When AlB2-type chromium diboride (+1% equibiaxial strain in (0001)) is calculated with GGA-PBEsol, the net magnetic moment μ is 0.15 μ_B/atom. When RhSeSO₈ (space group Cm) is calculated with HLE16, the net magnetic moment μ is 0.09 μ_B/atom.